First-principles data

When ScAl$_{4}$Sb$_{5}$ (I$\bar{4}$, No. 82) is calculated with SevenNet-l3i5 (machine-learned potential), the bulk modulus is 43 GPa.

We ran rVV10 on TiPtS$_{3}$Te (P3m1, No. 156) and found that its bulk modulus is 43 GPa.

When Li3TaSSe3 (R3m) is calculated with PET-OMAD-S+D3(BJ) (machine-learned potential) (remark: doubtful: it relaxed to a cell whose proportions differ from the given one's by over 8%), the bulk modulus is 12 GPa.

When NiGe$_{2}$ (Pnnm, No. 58) is calculated with HSE, the bulk modulus is 122 GPa.

We ran GAM on LuCoH$_{6}$ (R$\bar{3}$m, No. 166) and found that its bulk modulus is 73 GPa.

We ran GGA-PBEsol on VMoPt$_{4}$ (Pmmm, No. 47) and found that its bulk modulus is 292 GPa.

When Mg$_{3}$Y$_{2}$Lu (P4/mmm, No. 123) is calculated with HSE, the bulk modulus is 45 GPa.

When Ti$_{4}$WPd$_{3}$ (P4/mmm, No. 123) is calculated with GGA-PBEsol, the bulk modulus is 179 GPa.

When NbCu$_{3}$ (Pm$\bar{3}$m, No. 221) is calculated with SevenNet-0 (machine-learned potential), the bulk modulus is 149 GPa.

When Ta$_{2}$RhCo (P4/mmm, No. 123) is calculated with GGA-PBEsol, the bulk modulus is 253 GPa.

We ran PET-OMAD-S (machine-learned potential) on AgInC$_{4}$P$_{2}$N$_{2}$ (Cmm2, No. 35) and found that its bulk modulus is 26 GPa.

We ran GGA-PBEsol on Hf$_{3}$ZrO$_{8}$ (Pm, No. 6) and found that its bulk modulus is 253 GPa.

When Pt$_{10}$PdAu (C2/m, No. 12) is calculated with GGA-PBEsol, the bulk modulus is 270 GPa.

When BaCu$_{2}$SiS$_{3}$Se (P1, No. 1) is calculated with PET-MAD-S 1.6 (machine-learned potential), the bulk modulus is 40 GPa.

When HfTiOS (P$\bar{3}$m1, No. 164) is calculated with MACE-MPA-0 (machine-learned potential), the bulk modulus is 208 GPa.

We ran HSEsol on SrCaZnGa (F$\bar{4}$3m, No. 216) and found that its bulk modulus is 35 GPa.

We ran HSE on YScCTe (P$\bar{6}$m2, No. 187) and found that its bulk modulus is 100 GPa.

We ran PET-OMat-S (machine-learned potential) on Nb$_{6}$Mo$_{2}$WPt$_{3}$ (Immm, No. 71) and found that its bulk modulus is 208 GPa.

We ran MACE-MPA-0 (machine-learned potential) on orthorhombic Mo2CuB2 (No. 71) and found that its bulk modulus is 300 GPa.

When CaRhAl$_{4}$Si$_{2}$ (P4/mmm, No. 123) is calculated with r²SCAN, the bulk modulus is 99 GPa.

When LuSc$_{3}$C$_{2}$F$_{4}$ (Cm, No. 8) is calculated with SevenNet-l3i5+D3(BJ) (machine-learned potential), the bulk modulus is 79 GPa.

We ran GFN1-xTB (tight binding) on tetragonal BeAg2Br4 (No. 121) and found that its bulk modulus is 18 GPa.

When ZrAuAl (F$\bar{4}$3m, No. 216) is calculated with GGA-PBEsol, the bulk modulus is 128 GPa.

We ran PET-OMat-S (machine-learned potential) on Ca$_{5}$SSe$_{4}$ (Immm, No. 71) and found that its bulk modulus is 47 GPa.